According to r²SCAN, La₃Ga₃Ir₂O₁₂ (space group Ia-3d) has a formation enthalpy of -2.37 eV atom⁻¹.
At the r²SCAN level, TbHSe (space group P-6m2) shows a formation enthalpy of -1.69 eV atom⁻¹.
At the r²SCAN level, RaSr₂(O₂)₃ (space group C2/c) shows a formation enthalpy of -2.03 eV atom⁻¹.
According to r²SCAN, TlCu4Ni2Se4 (space group C2/m) has a formation enthalpy of -0.16 eV atom⁻¹.
According to r2SCAN+rVV10, Ba₃SnTe₅ (space group I4/mcm) has a formation enthalpy of -1.41 eV atom⁻¹.
At the r²SCAN level, SrO₂ (space group Pa-3) shows a formation enthalpy of -1.99 eV atom⁻¹. As measured, SrO2 (I4/mmm) has a formation enthalpy of -633.4 kJ/mol, or -2.188 eV/atom (298 K).
According to r²SCAN, TaO₂F (space group P6/mmm) has a formation enthalpy of -3.23 eV atom⁻¹.
According to r²SCAN, Y₈ThC₂N₄F₆ (space group C2/m) has a formation enthalpy of -2.56 eV atom⁻¹.